[DFT (r2SCAN)] zinc-blende ZnS (F-43m), Mg on Zn's site: Bader charge of the Mg atom in charge state 0 = 1.67 e